## H at the (20-21)[1-210] symmetric tilt grain boundary in hcp Ru, one solute atom per 0.72 nm²
PBEsol results
remark: the same calculation in r2SCAN missed its lab check
lowest segregation energy, referenced to an interstitial site in bulk Ru (negative values favour segregation): -0.27 eV